First-principles data

- intermetallic La$_3$Y (P-6m2): r2SCAN nearest neighbours (La–Y) 3.68 Å, nearest neighbours (La–La) 3.73 Å
- intermetallic Ba$_2$SrCa (Cmmm): r2SCAN nearest neighbours (Ba–Ca) 4.16 Å, nearest neighbours (Sr–Sr) 4.18 Å
- Ba$_8$As$_4$Br$_3$Cl (R-3m): r²SCAN+rVV10 nearest neighbours (Ba–As) 3.23 Å, nearest neighbours (Ba–Cl) 3.46 Å, nearest neighbours (Ba–Br) 3.48 Å
- intermetallic Hf$_3$PdCu$_2$Al$_3$ (P-62m): r2SCAN nearest neighbours (Cu–Al) 2.49 Å, nearest neighbours (Pd–Al) 2.59 Å, nearest neighbours (Hf–Pd) 2.76 Å